* (2×1)-reconstructed Si0.5Ge0.5(100) with each dimer atom capped by one H, reaction Si-H* + B2H6 → Si-B2H5* + H2, cell footprint 1.22 nm²: r2SCAN+rVV10 (remark: this method missed its lab check on barriers; an approximate top, which may be no true saddle; one random arrangement of the alloy) barrier height measured from the adsorbed state 1.61 eV, TS energy relative to separated reactants 1.41 eV
* β-Si3N4(0001) terminated with 6.0 Cl/nm² and 6.0 NH/nm², reaction N-H* + RuCp2 → N-Ru(C5H5)* + CpH (RuCp2 = bis(cyclopentadienyl)ruthenium), cell footprint 1.50 nm²: r2SCAN+rVV10 (remark: this method missed its lab check on barriers; a higher saddle may lie on the way) barrier height measured from the adsorbed state 4.89 eV, TS energy relative to separated reactants 4.45 eV
* TiN (100), bare, reaction Mo(cht)(CO)3 → C10H7MoO3* + H* (by C-H scission, on the surface's metal atoms; Mo(cht)(CO)3 = tricarbonyl(cycloheptatriene)molybdenum) at a full inhibitor layer of pyridine (bound by pyridine → C5H4N* + ½ H2; 4.5 per nm²), less one molecule per cell,, cell footprint 1.78 nm²: optB88-vdW//r2SCAN+rVV10 (remark: not checked against measurements; its electronic state is in doubt) barrier height measured from the adsorbed state 2.35 eV
* amorphous HfO2 surface with an OH density of 6.7 nm⁻², reaction O-H* + Y(MeCp)3 → O-Y(MeCp)2* + MeCpH (Y(MeCp)3 = tris(methylcyclopentadienyl)yttrium), cell footprint 1.19 nm²: optB88-vdW//r2SCAN+rVV10 (remark: r2SCAN+rVV10 missed its lab check on barriers; a lower path may exist; crowded by its periodic images; one patch of a glass that a learned potential made) barrier height measured from the adsorbed state 0.50 eV